Calculated properties

ωB97X-D3(BJ) gives gaseous Mo(PF3)⁺ (sextet, cation of: (trifluorophosphine)molybdenum) a Mo-P internuclear distance of 2.513 angstrom.